DFT results

Compound & System & Functional & Remark & ΔE_uptake of the ligand [eV] \\
\hline
(110) facet of MgF₂ & reaction Mg(OCH3)* + F* + Si(CH3)3(OCH3)(g) → Mg(OCH3)2* + SiF(CH3)3(g) at a top Mg atom (originally bonded to 5 F), periodic surface cell, 1.58 nm² in area & HSE06-D3(BJ)//r²SCAN+rVV10 & not checked against measurements; a state may be metastable & 0.13 \\